Formula; Case; Theory; Remark; Result
free-standing (001) slab of polar orthorhombic (Pca21) ZrO2 with 6 cation layers; polar direction c, strained +3% along both in-plane directions, compensating ions added per 28 Å² cell: 1 OH⁻ on the positive side, 1 H⁺ on the negative side; LDA on r2SCAN+rVV10 geometries; "not checked against measurements; sensitive to the arrangement of H"; electron potential energy in vacuum outside the positive polar surface minus that outside the negative one 0.51 eV
free-standing (111) slab of polar orthorhombic (Pca21) HfO2 with 2 cation layers; P ∥ c, OH⁻(ads) on the P+ face and H⁺(ads) on the P− face, 1 of each per 45 Å² cell; r2SCAN+rVV10; "not checked against measurements; sensitive to the arrangement of H"; "electron potential energy in vacuum outside the positive polar surface minus that outside the negative one 0.77 eV; change in ionization potential relative to the bare film (from the bulk VBM, averaged over both surfaces) -0.38 eV"
free-standing (001) slab of polar orthorhombic (Pca21) Hf0.5Zr0.5O2 with 3 cation layers; polar axis: c, ordering: alternate Hf and Zr planes, adsorbates per 26 Å²: 1 OH⁻ on positive face, 1 H⁺ on negative face; r2SCAN+rVV10; "not checked against measurements; sensitive to the arrangement of H"; "electron potential energy in vacuum outside the positive polar surface minus that outside the negative one -0.29 eV; change in ionization potential relative to the bare film (from the bulk VBM, averaged over both surfaces) -0.41 eV"
wurtzite GaN (0001) slab model (space group P63mc, 6 cation layers, no substrate); 2×2 supercell, 3 OH⁻ adsorbed on the positive surface and as many H⁺ on the negative surface per 35 Å² cell; PBEsol on r2SCAN+rVV10 geometries; "not checked against measurements; sensitive to the arrangement of H"; electron potential energy in vacuum outside the positive polar surface minus that outside the negative one 2.65 eV
wurtzite ZnO (0001) slab model (space group P63mc, 4 cation layers, no substrate); 2 each of F⁻ and H⁺ adsorbed on the positive and negative surfaces, respectively, per 2×2 cell of 36 Å²; PBEsol on r2SCAN+rVV10 geometries; "not checked against measurements; sensitive to the arrangement of H"; electron potential energy in vacuum outside the positive polar surface minus that outside the negative one 1.94 eV
wurtzite AlN (0001) slab model (space group P63mc, 2 cation layers, no substrate); 2×2 cell, with 3 × (OH⁻ added on the positive face and H⁺ added on the negative face) per 33 Å² cell, faces named by its polarization as cut; HSE06 on r2SCAN+rVV10 geometries; "not checked against measurements; the film left that phase as it relaxed, and what it became depends on the search; the phase may yet survive in DFT; sensitive to the arrangement of H"; electron potential energy in vacuum outside the positive polar surface minus that outside the negative one 0.60 eV